Simulation summary

Compound; Case; Method; Shortest adsorbate–surface Cl–Ru distance (Cl of the adsorbate, Ru of the surface) [Å]; Minimum Hf(molecule)–N(inhibitor) distance [Å]; Shortest adsorbate–surface Hf–Ru distance (Hf of the adsorbate, Ru of the surface) [Å]; Height of the precursor's Hf relative to the undisturbed layer's topmost non-H atom [Å]; Bader charge of the adsorbate [e]
bare ruthenium(0001); "HfCl4 adsorbed on a full inhibitor layer of benzotriazole (bound by benzotriazole → C6H5N3*; 1.9 per nm²), less one molecule per cell,, 1.57 nm² cell"; r2SCAN+rVV10; 2.50; 2.14; 2.63; 0.2; -0.22